Computed values

## GeS2 with an amorphous structure, reaction Ge-S + H2O → Ge-OH + H-S of one molecule with one Ge-S bond, in the reactant complex for cleavage of one typical Ge–S bond (length 2.23 Å, Ge–S–Ge angle 109°, Ge center bound to 4 S, departing S to 2 Ge)
r²SCAN+rVV10 results
remark: a learned potential made the glass; other bonds change too
distance between the attacked Ge and the leaving S: 2.21 angstrom
Ge–O_mol distance at the attacked Ge: 3.93 angstrom
interatomic distance between the reacting molecule's O and the migrating H: 0.98 angstrom
S(leaving)–H(transferred) distance: 3.24 angstrom